compound & space group & method & mean distance from Sb to its 3 nearest neighbours [Å] \\
\hline
triclinic Bi$_5$Sb$_3$O$_{14}$ & P-1, No. 2 & DFT (r2SCAN) & 1.999 \\